Calculated properties

At the PBE+U level, Li₄VCr₃O₈ in C2, No. 5 shows a volume per atom of 9 Å3/atom. According to DFT (PBE), CoNiSi in F4̄3m, No. 216 has a density of states at the Fermi energy of 1.916 states/eV per atom, an average band velocity magnitude at E_F of 1.550 10⁵ m/s, a spin polarisation of the electronic states near the Fermi level of -73.37 % and a maximum spin magnetic moment on a single atom of 1.382 μB.